PdGe2TeS4Se (P1) was studied in r²SCAN+D3(BJ), where its lowest zone-center optical phonon frequency (negative if imaginary) equals 88.47 1/cm.
ZrAuAl (P63/mmc) (+3% uniaxial strain along [11-20], other dimensions held) was studied in PET-OMAD-S (machine-learned potential), where its lowest zone-center optical phonon frequency (negative if imaginary) equals -51.72 1/cm.
Within GGA-PBEsol, ordered Sn0.5Ge2.5C (Cmm2) (at 2 gigapascals) (remark: doubtful: the cell's symmetry or starting geometry may have kept it from a lower structure) is found to have a lowest zone-center optical phonon frequency (negative if imaginary) of 70.18 1/cm.
HfZrSe3Te (P3m1) (+2% biaxial strain in the (0001) plane, other dimensions held) was studied in r²SCAN+rVV10, where its lowest zone-center optical phonon frequency (negative if imaginary) equals 20.58 1/cm.